Computed values

With r2SCAN ΔSCF on r2SCAN+rVV10 geometries, we obtain for a Br atom (bonded to 3 Y of the surface) of reacted HBr (split into Br (on Y) and H (on O)) on (111)-oriented bixbyite Y2O3 with a bare surface (coverage 0.52 per nm²) (remark: its lab check passed, but had no case like this; other products may be lower) a core-level Br 3d5/2 binding energy (from the vacuum level of the adsorbate-free surface, calibrated to one measured line) of 73.74 eV.